monoclinic Hg₃PI₃ in No. 6 / PET-OMAD-S (machine-learned potential) / formation energy from the elements -0.29 eV atom⁻¹
tetragonal CsNa₂Au₃ in No. 123 / PBEsol / formation energy from the elements -0.13 eV atom⁻¹
WCu4 in R-3m / PBEsol / formation energy from the elements 0.21 eV atom⁻¹
tetragonal LiSrAs in No. 129 / LDA / formation energy from the elements -1.10 eV atom⁻¹
monoclinic AgAuS₂ in No. 12 / RPA@r2SCAN / formation energy from the elements -0.10 eV atom⁻¹
rhombohedral Pb₂SnCl₆ in No. 166 / r2SCAN+rVV10 / formation energy from the elements -1.29 eV atom⁻¹
monoclinic Na₂YSbS₄ in No. 10 / PBEsol / formation energy from the elements -1.30 eV atom⁻¹
rhombohedral RbIBr₂ in No. 166 / PET-OMAD-S+D3(BJ) (machine-learned potential) / formation energy from the elements -1.28 eV atom⁻¹
monoclinic ordered Sc₀.₅Al₀.₅N in No. 10 / PET-OMat-S (machine-learned potential) / formation energy from the elements -1.52 eV atom⁻¹
Mo2RhCu in P4/mmm / HSE06 (remark: doubtful: it includes the strain energy of another functional's geometry) / formation energy from the elements 0.13 eV atom⁻¹
AlNb2GaSb2 in P-4m2 / LDA / formation energy from the elements -0.31 eV atom⁻¹
tetragonal LaMn₂Ga₂ in No. 139 / LDA (remark: not the ground state; doubtful: it includes the strain energy of another functional's geometry) / formation energy from the elements -0.11 eV atom⁻¹
tetragonal BaCu₂B₂ in No. 139 / MS2 (remark: doubtful: it includes the strain energy of another functional's geometry) / formation energy from the elements 0.33 eV atom⁻¹
MoRh2Al in P4/mmm / r2SCAN / formation energy from the elements -0.65 eV atom⁻¹
tetragonal PtZn₃ in No. 123 / r2SCAN / formation energy from the elements -0.28 eV atom⁻¹
triclinic ordered Al₀.₇₅Ga₀.₂₅Se₂ in No. 1 / HSE06+D3(BJ) / formation energy from the elements -0.66 eV atom⁻¹